Computed values

| Crystal | Space group | Case | Method | Remark | Result |
|---|---|---|---|---|---|
| Zr₂Ge | I4/mmm, no. 139 | - | GGA-PBEsol | - | K_0 129 GPa |
| CeLuO₂S | P3m1, no. 156 | temperature: 300 | Boltzmann equation in PET-OMat, on a structure that the potential relaxed and DFT didn't | - | average lattice thermal conductivity at room temperature from the Boltzmann transport equation with a machine-learned potential 6.43 W m⁻¹ K⁻¹; highest principal lattice thermal conductivity at room temperature from the Peierls–Boltzmann equation with a machine-learned force field 6.89 W m⁻¹ K⁻¹; smallest eigenvalue of κ_lat (ML potential, phonon BTE, T = 300 K) 5.51 W m⁻¹ K⁻¹; κ_L,max/κ_L,min at room temperature (MLIP, BTE) 1.25; average isotopically pure lattice thermal conductivity at room temperature (BTE, machine-learning potential) 6.44 W m⁻¹ K⁻¹; avg. phonon linewidth/frequency (300 K, BTE, ML potential) 1.97 % |
| Mg3ZnS4 | P-43m | temperature: 300 | Boltzmann equation in PET-MAD, on a structure that the potential relaxed and DFT didn't | - | relative weight of the Wigner coherence term in κ_lat at room temperature (BTE with an ML interatomic potential) 1.48 %; proportion of heat-carrying phonon scattering due to 4-phonon interactions at room temperature (Peierls-Boltzmann equation, machine-learning force field) 8.3 %; phonon mean free path at 50% cumulative lattice thermal conductivity at room temperature (BTE, machine-learning potential) 93.0 nm; 300 K lattice thermal conductivity (LTC) along a from the Peierls–Boltzmann equation using a machine-learned potential 20.97 W m⁻¹ K⁻¹; lattice thermal conductivity κ_b at room temperature from BTE calculations with an ML potential 20.97 W m⁻¹ K⁻¹; lattice thermal conductivity along [001] at room temperature obtained by solving the BTE with MLIP force constants 20.97 W m⁻¹ K⁻¹ |
| Pb₂HfO₄ | P4₂/mbc, no. 135 | - | r²SCANh | - | optical dielectric constant 4.52; lowest zone-centre optical mode frequency 36 1/cm; highest Γ-point phonon frequency including LO–TO splitting 661 1/cm |
| Ba2SbBr | Fd-3m | - | r²SCAN+rVV10 | - | shear modulus G 14 GPa; Young's modulus E 34 GPa |
| Cu₂CdSiTe₄ | I4̄, no. 82 | temperature: 300 | r²SCAN | - | maximum directional lattice thermal conductivity at room temperature from the Boltzmann transport equation with r2SCAN 3.61 W m⁻¹ K⁻¹; isotope-pure κ_ph at room temperature, averaged over directions (BTE, r2SCAN) 3.55 W m⁻¹ K⁻¹; four-phonon scattering rate of heat-carrying phonons normalized to their total rate at room temperature (Boltzmann equation, r2SCAN functional) 13.7 %; phonon mean free path at 50% cumulative lattice thermal conductivity at room temperature (BTE, r2SCAN) 78.7 nm; κ_L along a at room temperature (BTE, r2SCAN) 3.61 W m⁻¹ K⁻¹; b-axis κ_l at room temperature obtained by solving the BTE with the r²SCAN functional 3.61 W m⁻¹ K⁻¹ |
| ZnBeS2 | I-42d | temperature: 300 | Boltzmann equation in PET-MAD, on a structure that the potential relaxed and DFT didn't | - | average lattice thermal conductivity at room temperature from the Boltzmann transport equation with a machine-learned potential 19.41 W m⁻¹ K⁻¹; highest principal lattice thermal conductivity at room temperature from the Peierls–Boltzmann equation with a machine-learned force field 19.87 W m⁻¹ K⁻¹; smallest eigenvalue of κ_lat (ML potential, phonon BTE, T = 300 K) 18.49 W m⁻¹ K⁻¹; κ_L,max/κ_L,min at room temperature (MLIP, BTE) 1.07; average isotopically pure lattice thermal conductivity at room temperature (BTE, machine-learning potential) 20.62 W m⁻¹ K⁻¹; avg. phonon linewidth/frequency (300 K, BTE, ML potential) 0.59 % |
| SrTaS₃ | Pnma, no. 62 | - | r²SCAN | - | shear modulus G 40 GPa; Young's modulus E 100 GPa |
| La₃Al₂O₇ | I4/mmm, no. 139 | - | r²SCAN+rVV10 | - | smallest eigenvalue of the plasma frequency tensor 0.51 eV; intermediate-to-maximum principal plasma frequency ratio 1; solar-weighted absorptance of a planar surface 81 %; T_vis (daylight, 10 nm thick film) 84 %; Q_LSP (−ε′/ε″) at 633 nm 0.00; optical reflectivity at a wavelength of 633 nm 13 % |
| Mg3CdZn4Si6As12S2 | P1 | gap: own, wavelength: 589, thickness: 500 | r²SCAN | - | calculated offset of the absorption edge above E_g 0.14 eV; calculated Kane parameter E_p for the transition across the lowest direct bandgap 4.09 eV; 589 nm refractive index 3.24; birefringence at 589 nm 0.064 |
| K₂ZnSiS₄ | Fddd, no. 70 | (013) face | r²SCAN | perhaps lowered by a distortion | surface energy σ 0.16 J/m2 |
| Ti4ON4 | I4/m | spin-orbit: if heavy | phonons alone in r²SCAN, at 300 K | - | phonon contribution to the electrical resistivity at room temperature at the r2SCAN level, with any spin-orbit coupling (SOC) correction included 29.44 uOhm cm; r2SCAN electron mean free path at room temperature, including any spin-orbit correction 5.2 nm |
| PtBe4Al | F-43m | (100) surface | r²SCAN | - | work function Φ 4.78 eV |
| Sc4Nb4C3N5 | R-3m | - | r²SCAN | - | density ρ 6.08 g/cm3; crystal binding energy relative to isolated atoms 7.04 eV per atom; DOS at the Fermi level 0.206 per eV per atom |
| Sm₇Mo₇O₃₀ | P1̄, no. 2 | - | r²SCAN+U | - | heat of formation -2.81 eV per atom |
| TiWNi₆ | P6̄m2, no. 187 | - | r²SCAN, from the Fermi surface | - | average plasma frequency ω_p 3.16 eV |